Crystal & Case & Method & Remark & Result \\
\hline
clean Ru(0001) surface & reaction Ru(tmm)(CO)3 → C7H5O3Ru* + H* (by C-H scission; Ru(tmm)(CO)3 = tricarbonyl(trimethylenemethane)ruthenium) at a full inhibitor layer of acetone (bound by acetone → C3H5O* + ½ H2; 4.4 per nm²), surface cell area 1.57 nm², p = 10 Pa & transition-state theory on optB88-vdW//r2SCAN+rVV10 & not checked against measurements; an unconfirmed saddle; assumes that the H is carried off; no path to this product was searched; the inhibitors move aside, over an unknown barrier; with estimated vibrations & log10 of the net rate per site in s⁻¹, ignoring competing reactions (150 °C) -8.3; log10 of the net rate per site in s⁻¹, ignoring competing reactions (250 °C) -6.9; log10 of the net rate per site in s⁻¹, ignoring competing reactions (350 °C) -6.0 \\
OH-terminated amorphous Al$_{2}$O$_{3}$ (7.2 OH nm⁻²) & reaction O-H* + MoO2Cl2 → O-MoO2Cl* + HCl at a full inhibitor layer of octylphosphonic acid (bound by OctPO3H2 → OctPO3H2*; 4.5 per nm²), surface cell area 1.11 nm², p = 10 Pa & transition-state theory on ωB97M-V//r2SCAN+rVV10 & not checked against measurements; an unconfirmed saddle; one patch of a glass that a learned potential made; the reference layer relaxed to a lower form; the slab has a lower form; with estimated vibrations & log10 of the rate constant of the reaction from the adsorbed state in s⁻¹ (400 °C) -3.3 \\
clean Cu(111) surface & reaction [C2H3O2]* + Ru(PhEt)(Et-chd) → [C2H3O2]Ru(PhEt)* + Et-chd (Ru(PhEt)(Et-chd) = (1-ethyl-1,4-cyclohexadiene)(ethylbenzene)ruthenium) at a full inhibitor layer of acetic acid (bound by AcOH → C2H3O2* + ½ H2; 6.7 per nm²), surface cell area 1.48 nm² & r2SCAN+rVV10 & not checked against measurements; from a constrained structure, not a true saddle; the true top may be higher & transition-state energy (relative to the separated reactants) 1.46 eV; activation barrier (from the adsorbed state) 2.07 eV \\
clean (100)-oriented TiN surface & reaction [C6H5N]H* + Si2Cl6 → [C6H5N]Si(SiCl3)Cl2* + HCl at a full inhibitor layer of aniline (bound by aniline → C6H6N* + ½ H2; 4.5 per nm²), less one molecule per cell,, surface cell area 1.78 nm² & optB88-vdW//r2SCAN+rVV10 & not checked against measurements & reaction energy (from the separated reactants to the separated products) 1.04 eV \\
OH-terminated amorphous HfO$_{2}$ (6.7 OH nm⁻²) & HfCl4 adsorbed on a full inhibitor layer of butyl(dimethylamino)dimethylsilane (bound by SiMe2(nBu)(NMe2) + H* → SiC6H15* + C2H7N; 2.5 per nm²), surface cell area 1.19 nm² & HSE06-D3(BJ)//r2SCAN+rVV10 & not checked against measurements; one patch of a glass that a learned potential made & molecular adsorption energy (negative if bound) -0.63 eV \\
clean Pt(111) surface & reaction C4H7O* → C4H6O + H* at a full inhibitor layer of butanal (bound by butanal → C4H7O* + ½ H2; 5.4 per nm²), surface cell area 1.67 nm² & RPBE//r2SCAN+rVV10 & r2SCAN+rVV10 missed its lab check on layers' densities and losses; other bonds change too; the reference surface relaxed to a lower form & reaction energy (to the separated products) 0.22 eV; desorption energy of the gaseous product -0.67 eV \\
model native oxide of Mo: a-MoO$_{3}$, 4.1 OH nm⁻² & reaction Mo(C6H6)2 → C12H11Mo* + H* (by C-H scission, and then H2O leaves to the gas, taking the surface's OH with it), surface cell area 1.46 nm² & optB88-vdW//r2SCAN+rVV10 & not checked against measurements; a structure isn't fully relaxed; one patch of a glass that a learned potential made; other bonds change too; the path was followed in a higher electronic state & reaction energy (from the separated reactants to the adsorbed products, with the surface annealed) -1.87 eV; desorption energy of the gaseous product 0.89 eV \\
dimerized Ge(100) (2×1) with one Ge-H bond on every dimer atom vs. a-HfO$_{2}$ with [OH] = 6.7 nm⁻² & initial uptake of tetrakis(dimethylamido)hafnium with no inhibitor, precursor gas at 10 Pa & transition-state theory on HSE06-D3(BJ)//r2SCAN+rVV10 (no better than guessing on published processes) & r2SCAN+rVV10 missed its lab check on sticking probabilities; first steps on ideal surfaces, not a film's selectivity; one patch of a glass that a learned potential made; this approach missed its lab check on selectivity & log10 of the uptake rate on H-terminated Ge over that on HfO2 (150 °C) -1.3; log10 of the uptake rate on H-terminated Ge over that on HfO2 (250 °C) -2.3; log10 of the uptake rate on H-terminated Ge over that on HfO2 (350 °C) -2.9 \\
alpha-cristobalite SiO$_{2}$(101) with 4.9 surface Si-H sites/nm² & reaction Si-H* + HfCp(NMe2)3 → Si-NMe2* + HfH(C5H5)(NMe2)2 (HfCp(NMe2)3 = (cyclopentadienyl)tris(dimethylamido)hafnium), surface cell area 1.63 nm² & r2SCAN+rVV10 & - & Bader charge of the reacting Si atom at the transition state 3.29 e; Bader charge of the reacting H atom at the transition state -0.57 e; Bader charge of the reacting Hf atom at the transition state 2.32 e; Bader charge of the reacting N atom at the transition state -1.49 e \\
bare W(110) & reaction SiH2(NEt2)2 → SiH2(NEt2)* + NEt2* (SiH2(NEt2)2 = bis(diethylamino)silane) at a full inhibitor layer of butanethiol (bound by BuSH → C4H9S* + ½ H2; 6.1 per nm²), less one molecule per cell,, 1.48 nm² cell, gas at 10 Pa & transition-state theory on r2SCAN+rVV10 & not checked against measurements; from a constrained structure, not a true saddle; the inhibitors move aside, over an unknown barrier; the reference layer relaxed to a lower form; the top may be a constrained point on the way into the layer; with estimated vibrations & log10 of the prefactor of the reaction from the adsorbed state in s⁻¹ (250 °C) 11.5; log10 of the rate constant of the reaction from the adsorbed state in s⁻¹ (250 °C) -20.3 \\
clean Ir(111) surface & HfCl4 adsorbed on a full inhibitor layer of aniline (bound by aniline → aniline*; 1.3 per nm²), less one molecule per cell,, surface cell area 1.59 nm² & optB88-vdW//r2SCAN+rVV10 & not checked against measurements; a better pose may have been missed & molecular adsorption energy (negative if bound) -2.03 eV \\
disordered RuO$_{2}$ layer on Ru(0001), with 3.8 OH per nm² (a model of ruthenium's native oxide) & bis(ethylcyclopentadienyl)ruthenium adsorbed on a full inhibitor layer of acetylacetone (enol) (bound by Hacac + OH* → C5H7O2* + H2O; 2.5 per nm²), surface cell area 1.57 nm² & transition-state theory on r2SCAN+rVV10 & not checked against measurements; one patch of a glass that a learned potential made; with estimated vibrations & Arrhenius activation energy of molecular desorption (250 °C) 1.25 eV; log10 of the prefactor of molecular desorption in s⁻¹ (250 °C) 18.2; log10 of the rate constant of molecular desorption in s⁻¹ (150 °C) 3.3; log10 of the rate constant of molecular desorption in s⁻¹ (250 °C) 6.2; log10 of the rate constant of molecular desorption in s⁻¹ (350 °C) 8.1 \\
amorphous WO3 with 4.1 OH per nm² (a model of tungsten's native oxide), carrying the product of O-H* + Ru(dmbd)(CO)3 → O-Ru(CO)3(dmbd·H)* & reaction Ru(CO)3(dmbd·H)* + H2 → RuH(CO)3(dmbd·H)* + H* (with that H on an atom that held the fragment), 1.46 nm² cell & HSE06-D3(BJ)//r2SCAN+rVV10 & not checked against measurements; an unconfirmed saddle; one patch of a glass that a learned potential made & activation barrier (from the adsorbed state) 1.11 eV; transition-state energy (relative to the separated reactants) 0.95 eV \\
β-Si$_{3}$N$_{4}$(0001) (surface coverage per nm²: 6.0 Cl, 6.0 NH) & reaction MoF6 → MoF5(Cl)* + F* (in which the surface's Si-Cl bond parts, with what it took from the surface in brackets), surface cell area 1.50 nm², p = 10 Pa & transition-state theory on optB88-vdW//r2SCAN+rVV10 & r2SCAN+rVV10 missed its lab check on sticking probabilities; a product has no bond to the surface, and might desorb & log10 of the reverse rate constant in s⁻¹ (250 °C) -10.0 \\
clean Rh(111) surface & reaction Ru(EtCp)2 → Ru(EtCp)* + EtCp* (Ru(EtCp)2 = bis(ethylcyclopentadienyl)ruthenium) at a full inhibitor layer of aniline (bound by aniline → C6H6N* + ½ H2; 3.0 per nm²), surface cell area 0.99 nm², p = 10 Pa & transition-state theory on rev-vdW-DF2//r2SCAN+rVV10 & not checked against measurements; a product has no bond to the surface, and might desorb; an unconfirmed saddle; crowded by its periodic images; its electronic state is in doubt; r2SCAN+rVV10's magnetism here may be an artefact; the inhibitors move aside, over an unknown barrier; the product can fall back, so it assumes a further step that takes 1 s; with estimated vibrations & log10 of the net rate per site in s⁻¹, ignoring competing reactions (150 °C) -36.9; log10 of the net rate per site in s⁻¹, ignoring competing reactions (250 °C) -30.3; log10 of the net rate per site in s⁻¹, ignoring competing reactions (350 °C) -27.3 \\
W(110) with 0.5 ML O in threefold hollows (2×1) versus amorphous HfO$_{2}$ with 6.7 OH per nm² & initial uptake of MoO2Cl2 with no inhibitor, precursor gas at 10 Pa & transition-state theory on rev-vdW-DF2//r2SCAN+rVV10 (no better than guessing on published processes) & this method missed its lab check on sticking probabilities; first steps on ideal surfaces, not a film's selectivity; one patch of a glass that a learned potential made; the limits are for a further step that takes 1 s or no time; this approach missed its lab check on selectivity & lower limit of log10 of the uptake rate on O-covered W over that on HfO2 (550 °C) -3.4; upper limit of log10 of the uptake rate on O-covered W over that on HfO2 (550 °C) 0.4 \\
clean c-TaN(100), distorted & reaction Hf(NMe2)4 → C8H23HfN4* + H* (by C-H scission, on the surface's metal atoms; Hf(NMe2)4 = tetrakis(dimethylamido)hafnium) at a full inhibitor layer of (dimethylamino)trimethylsilane (bound by SiMe3(NMe2) → SiC5H14N* + ½ H2; 1.9 per nm²), less one molecule per cell,, surface cell area 1.54 nm², p = 10 Pa & transition-state theory on r2SCAN+rVV10 & not checked against measurements; assumes that the H is carried off; no path to this product was searched; the ideal slab's distortion is peculiar to this cell; with estimated vibrations & log10 of the net rate per site in s⁻¹, ignoring competing reactions (150 °C) -2.7; log10 of the net rate per site in s⁻¹, ignoring competing reactions (250 °C) -3.8; log10 of the net rate per site in s⁻¹, ignoring competing reactions (350 °C) -4.6 \\
clean Co(0001) surface & bis(ethylcyclopentadienyl)ruthenium adsorbed on a full inhibitor layer of butanal (bound by butanal → C4H7O* + ½ H2; 6.1 per nm²), less one molecule per cell,, surface cell area 1.47 nm² & rev-vdW-DF2//r2SCAN+rVV10 & not checked against measurements; the reference layer relaxed to a lower form & molecular adsorption energy (negative if bound) -0.46 eV \\
bare Ru(0001) vs. a-HfO$_{2}$ (6.7 OH/nm²) & initial uptake of tris(acetylacetonato)ruthenium with no inhibitor, precursor gas at 10 Pa & transition-state theory on r2SCAN+rVV10 (no better than guessing on published processes) & this method missed its lab check on sticking probabilities; first steps on ideal surfaces, not a film's selectivity; one patch of a glass that a learned potential made; the limits are for a further step that takes 1 s or no time; this approach missed its lab check on selectivity; uptake on Ru(0001) may be too high & lower limit of log10 of the uptake rate on Ru(0001) over that on HfO2 (150 °C) 0.0; upper limit of log10 of the uptake rate on Ru(0001) over that on HfO2 (150 °C) 6.2 \\
NH$_{2}$- and H-passivated Si(100)-(2×1) with one of each on every dimer and the NH$_{2}$ groups lined up on a single side of the row & MoCl5 adsorbed on a full inhibitor layer of butanethiol (bound by BuSH + NH2* → C4H9S* + NH3; 3.4 per nm²), surface cell area 1.18 nm², p = 10 Pa & transition-state theory on optB88-vdW//r2SCAN+rVV10 & not checked against measurements; with estimated vibrations & log10 of the equilibrium fractional coverage by the intact molecule, ignoring reactions (400 °C) -7.1 \\